DFT results

HSE06 gives NaV₂S₂O [P4/mmm, No. 123] a magnetic moment of 0.00 μB per atom.

HSE06 gives cubic perovskite KMnCl₃ (at a pressure of 2 GPa) a magnetic moment of 0.00 μB per atom.

PBEsol predicts that MnFePt₂Ni₄ [Pmm2, No. 25] (biaxially strained by +1.6% in the (001) plane) has a magnetic moment of 1.21 μB per atom.

SCAN predicts that cubic perovskite SmNiO₃ (P4/mmm before relaxation) has a magnetic moment of 1.20 μB per atom.

r2SCAN predicts that MnCr₂SnO₆ [R3, No. 146] has a magnetic moment of 0.10 μB per atom.

PBEsol+SOC predicts that Sr2CoZnO2S2 [P3m1] has a magnetic moment of 0.37 μB per atom.

DD-RSH-CAM gives β-O a magnetic moment of 1.00 μB per atom.

r2SCAN predicts that Rh3Co2 [R-3m] has a magnetic moment of 0.98 μB per atom.

SOGGA gives TiCr₂NbO₈ [C222, No. 21] a magnetic moment of 0.42 μB per atom.

PBEsol gives CdMnTe₂ [Cm, No. 8] (biaxially strained by +2% in the (001) plane) a magnetic moment of 0.00 μB per atom.

LDA predicts that CoPt [Pmma] (at 20 GPa) has a magnetic moment of 1.06 μB per atom. In experiments on CoPt (tetragonal, P4/mmm) at ambient pressure, the saturation moment per atom is 1.18 μB (low temperature).

HSE03 gives Pd₃Mn₇ [C2/m, No. 12] a magnetic moment of 2.91 μB per atom.

r²SCAN+rVV10 gives WVSTe₃ [P3m1, No. 156] a magnetic moment of 0.16 μB per atom.

PBEsol gives EuHg [Pm3̄m, No. 221] (CsCl-type input structure) a magnetic moment of 3.50 μB per atom.

r2SCAN gives NaBaVF₆ [P312, No. 149] (biaxially strained by +0.5% in the (0001) plane) a magnetic moment of 0.22 μB per atom.

r2SCAN predicts that Ag2Cr2TiSe6 [P-31m] has a magnetic moment of 0.55 μB per atom.